Calculated properties

zinc-blende InP [F-43m], Ga migration by the interstitial mechanism, path: the lowest for long-range travel, charge +3 | HSE06 (remark: the same calculation in r2SCAN missed its lab check) | migration volume (positive if pressure raises the barrier): 9.6 Å³ | slope of the migration barrier with tensile biaxial strain in the (001) plane (minimum over orientations): -59 meV/% | slope of the migration barrier with tensile biaxial strain in the (001) plane (maximum over orientations): 2 meV/% | slope of the migration barrier with tensile strain under uniaxial stress along [110] (minimum over orientations): -29 meV/% | slope of the migration barrier with tensile strain under uniaxial stress along [110] (maximum over orientations): 23 meV/%
theta-alumina [#12], V_O-mediated N_O diffusion, path: the lowest for long-range travel along one line, charge -1 | HSE06 (remark: a rival form or path lies close; not checked against measurements) | migration volume (positive if pressure raises the barrier): 1.9 Å³ | slope of the migration barrier with tensile biaxial strain in the (001) plane: -33 meV/% | slope of the migration barrier with tensile strain under uniaxial stress along [100]: 64 meV/%